First-principles data

Formula  Space group  Case  Functional  Work function Φ [eV]
V2Cu  Immm  (103) surface  DFT-r2SCAN  3.9
ScMo2Al4(101)  #139  -  DFT-r2SCAN  4.6
Sc2Zr3Ge4  P21/c  (11-3) surface  DFT-r2SCAN  3.7
U2Al  C2/m  (310) surface  DFT-r2SCAN  3.6
RhBiSb(001)  #14  -  DFT-r2SCAN  4.5
Zr2Ni2In  P4/mbm  (111) surface, no spin  DFT-r2SCAN  3.9
Ti2ReOs  Fm-3m  (210) surface  r2SCAN+rVV10  4.2
antiperovskite La3SnN(210)  -  -  DFT-r2SCAN  2.6